the Σ3 (110)/(114)[1-10] asymmetric tilt grain boundary in CsCl-type IrAl | PBEsol + SOC + Landauer transport (remark: the same calculation in r2SCAN missed its lab check on pure metals' clean boundaries) | specific resistance 9.89 fΩ m² | mean electron reflection probability (incident from the (110) grain) 75.0 % | mean electron reflection probability (incident from the (114) grain) 75.7 % | Landauer conductance per area 0.07617 ×10¹⁵ S/m²